Simulation summary

Calculations on Cs2Cu(SeO4)2 in P-1, no. 2 with r2SCAN+U yield a cesium 5p occupation number per atom of 6.0, a VBM-referenced center of mass of the occupied Cs 5p partial DOS of -5.87 eV, a copper 3d occupation number per atom of 9.2, a VBM-referenced center of mass of the occupied Cu 3d partial DOS of -3.24 eV, a selenium 4p occupation number per atom of 1.4 and a VBM-referenced center of mass of the occupied Se 4p partial DOS of -5.36 eV.
Calculations on La2NiIr4Ge3 in P-4m2, no. 115 with r²SCAN yield an iridium 5d occupation number per atom of 8.1, an Ir 5d-band center vs. EF (occupied states) of -2.98 eV, a germanium 4s occupation number per atom of 1.4, a Ge 4s-band center vs. EF (occupied states) of -9.54 eV, a germanium 4p occupation number per atom of 2.8 and a Ge 4p-band center vs. EF (occupied states) of -4.08 eV.